Simulation summary

When the transition state of the gas-phase oxidative addition IrCp + CH4 → IrH(CH3)Cp (triplet channel, reaction step 2 of 2) is calculated with ωB97X-D3(BJ), the C–H distance (bond broken in the reaction) is 1.47 Å, the Mayer bond order for the carbon–hydrogen bond that undergoes cleavage in the reaction is 0.38, the d(Ir–C) for the bond formed by the reaction is 2.15 Å, the bond order (Mayer) of the Ir–C bond formed on going from reactants to products is 0.67, the d(Ir–H) for the bond formed by the reaction is 1.61 Å and the bond order (Mayer) of the Ir–H bond formed on going from reactants to products is 0.62.

When the reactant complex of the gas-phase abstraction Pt(CH3)2(CO)2 + OH → Pt(CH2)(CH3)(CO)2 + H2O (doublet) is calculated with ωB97X-D3(BJ), the C–H distance (bond broken in the reaction) is 1.10 Å, the Mayer bond order for the carbon–hydrogen bond that undergoes cleavage in the reaction is 0.95, the d(O–H) for the bond formed by the reaction is 2.87 Å and the bond order (Mayer) of the O–H bond formed on going from reactants to products is 0.00.

When the transition state of the gas-phase abstraction Co(Me-amd)2 + H → Co(CH3NC(CH3)NCH2)(Me-amd) + H2 (triplet path; Me-amd: N,N'-dimethylacetamidinate) is calculated with ωB97X-D3(BJ) (remark: spin-contaminated), the C···H separation in the bond undergoing cleavage is 1.39 Å, the Mayer bond index of the breaking C···H bond is 0.41, the incipient H–H bond length is 1.10 Å and the forming H···H Mayer bond order is 0.34.

When the abstraction reaction Ni(dmap)2 + CH3 -> Ni(CH3N(CH3)CHCH(CH3)O)(dmap) + CH4 (gas phase) (dmap: 1-dimethylamino-2-propoxide) is calculated with ωB97X-D3(BJ), the distance between the newly bonded C and H atoms in the second product is 1.10 Å, the C–H Mayer bond order in the second product (new bond) is 1.00 and the C Hirshfeld charge (product 2) is -0.17 e.

When the gas-phase abstraction Ru(acac)3 + CH3 → Ru(CH3C(O)CHC(CH2)O)(acac)2 + CH4 (acac: acetylacetonate) is calculated with ωB97X-D3(BJ), the r(C–H) of the reacting bond in the first reactant is 1.10 Å, the C–H Mayer bond order in the first reactant (reacting bond) is 0.96, the Ru partial charge in the first reactant (Hirshfeld scheme) is 0.57 e and the C Hirshfeld charge (reaction site, first reactant) is -0.11 e.

We ran ωB97X-D3(BJ) on the gas-phase oxidative addition Rh(MeCp) + CH4 → RhH(MeCp)(CH3) and found that its C···H distance for the cleaved bond in the product is 2.33 Å, its Mayer's bond order for the ruptured carbon-hydrogen bond in the reaction product is 0.07, its Rh-C distance in the product (new bond) is 2.03 Å, its Mayer bond order (MBO) of the newly formed Rh–C bond in the product is 0.97, its Rh-H distance in the product (new bond) is 1.56 Å and its Mayer bond order (MBO) of the newly formed Rh–H bond in the product is 0.88.

We ran ωB97X-D3(BJ) on the transition state of the gas-phase abstraction Pt(CH3)2(cod) + O → Pt(CH2)(CH3)(cod) + OH (triplet path; cod: 1,5-cyclooctadiene) and found that its C···H separation in the bond undergoing cleavage is 1.29 Å, its Mayer bond index of the breaking C···H bond is 0.56, its incipient O–H bond distance is 1.25 Å and its O–H Mayer bond order (forming bond) is 0.43.

We ran ωB97X-D3(BJ) on the transition state of the gas-phase abstraction Ir(acac)(cod) + CH3 → Ir(cyclo[CH2CH2CHCHCH2CHCHCH])(acac) + CH4 (doublet path; acac: acetylacetonate, cod: 1,5-cyclooctadiene) and found that its C···H separation in the bond undergoing cleavage is 1.28 Å, its Mayer bond index of the breaking C···H bond is 0.55, its incipient C–H bond distance is 1.43 Å and its C–H Mayer bond order (forming bond) is 0.49.